Within r²SCAN molecular dynamics, the recoil ejection of O(CH3) from the surface of α-cristobalite SiO2(101) with 4.9 OCH3 per nm² (7.224 eV center-of-mass recoil of O(CH3) along the outward normal, with its O atom 1.83 Å below the highest atom and 1 O-Si bond to the substrate, cell area 1.63 nm², T = 0 K, one trajectory) is found to have a maximum displacement magnitude among slab atoms when the O(CH3) has just cleared the surface of 0.65 Å.
The intrinsic-type stacking fault on the (111) plane of zinc sulphide [#216] (compressed by 3% perpendicular to the plane, with the work term for that constant stress included) was studied in PBEsol on r²SCAN geometries, where its fault-induced potential step ΔV (electron potential energy), crossing towards the cation face equals 0.025 eV.
gaseous TiFCl (name: chlorofluorotitanium) was studied in PBE0-D3(BJ)//ωB97X-D3(BJ) (remark: not checked against measurements; a ground state's spin is unsure), where its adiabatic electron affinity equals 1.01 eV and its vertical photodetachment energy of the anion equals 1.11 eV.
Within r2SCAN meta-GGA, Si-doped polar orthorhombic Hf0.5Zr0.5O2 (Pca2₁) with Si on 3.12% of cation sites (at zero stress, single quasirandom Zr16Hf15SiO64 supercell without domain walls, tensor axes: 1 long axis, 3 along P (P = 0 in fluorite)) (remark: not checked against measurements) is found to have a piezoelectric strain coefficient d33 of -1.1 pm/V, a piezoelectric strain coefficient d31 of -3.8 pm/V, a piezoelectric strain coefficient d32 of -2.4 pm/V, a piezoelectric strain coefficient d15 of -2.7 pm/V, a piezoelectric strain coefficient d24 of 8.4 pm/V and a substrate-clamped piezoelectric response d33,f along c of -3.01 pm/V.
gaseous V(OMe)4 (name: tetramethoxovanadium) was studied in ωB97X-D3(BJ), where its ZPVE equals 4.575 eV.
An In atom (bonded to 5 O at 2.12 to 2.22 Å) in amorphous In-Ga-Zn oxide (In:Ga:Zn = 5:1:3) (defect-free, quenched sample 4) was studied in HSE06 on r²SCAN geometries (remark: such values missed their lab check, which had only other elements; a learned potential made the glass), where its indium-115 quadrupolar coupling C_Q equals -197 MHz.
Within r²SCAN + a Boltzmann size-effect model, L12 Zr3Al ((111) single crystal, in-plane transport perpendicular to [10-1], fully diffuse surface scattering (p = 0)) (remark: not checked against measurements; its bulk resistivity comes from a calculation that missed its lab check) is found to have a thin-film resistivity at 295 K and 5 nm thickness of 47.8 μΩ-cm, a thin-film resistivity at 295 K and 10 nm thickness of 41.8 μΩ-cm and a thin-film resistivity at 295 K and 20 nm thickness of 38.7 μΩ-cm.
oxygen vacancy with incorporated sulfur near the interface between amorphous HfO2 and the amorphous In2O3 beneath it (1.0 Å from interface 1 on the amorphous HfO2 side) was studied in HSE06 hybrid DFT (remark: one site in one model; this method missed its lab check), where its Et − Ev (+4/+2), a-In2O3 equals 1.05 eV and its Et − Ev (+2/0), a-In2O3 equals 1.90 eV.